DFT results

near-interface N dangling bond with two Si back bonds for Si₃N₄ on polar-oriented Al₀.₂₅Ga₀.₇₅N, 1.8 Å into the amorphous Si3N4 from interface 2, the N face, (000-1), of Al0.25Ga0.75N against Si3N4, total charge 0, reaction: among the atoms of N• + H2, a step that breaks N-H and N-H and forms N-Si, N-H and Si-H
functional: RPBE
remark: one path at one site in one model; the products have a lower arrangement; not checked against measurements
final-state energy relative to the isolated neutral dangling bond and gas-phase H₂: 0.17 eV

threefold-coordinated C atom with one dangling bond and three Si neighbours, near the interface between SiO₂ and the polar (0001) and (000-1) faces of 4H-SiC (model no. 4), 0.8 Å into the 4H-SiC from interface 2, the C face, (000-1), of 4H-SiC against SiO2, total charge 0, reaction: C• + H2 → C-H + H
functional: HSE06
remark: one path at one site in one model; the products have a lower arrangement; this method missed its lab check
final-state energy relative to the isolated neutral dangling bond and gas-phase H₂: 0.54 eV